{"compound": "titanium(IV) pyrophosphate", "space_group": "P2_1/c, monoclinic", "method": "r2SCAN", "E_form [eV/atom]": -2.7}
{"compound": "ordered SnTe0.25Se1.75", "space_group": "R3m, rhombohedral", "method": "r²SCAN+rVV10", "total magnetic moment per atom [μB/atom]": 0.0}
{"compound": "thortveitite-type magnesium pyroarsenate", "method": "r2SCAN", "B0 [GPa]": 116}
{"compound": "silver tungsten sulfide", "space_group": "I-42m, tetragonal", "method": "HSE06", "calculated smallest direct band-gap energy Eg,dir [eV]": 2.53, "calculated band gap with SOC [eV]": 2.16, "ρ_calc [g/cc]": 4.37, "decomposition energy ΔEd (compound minus competing phases) [meV/atom]": 87}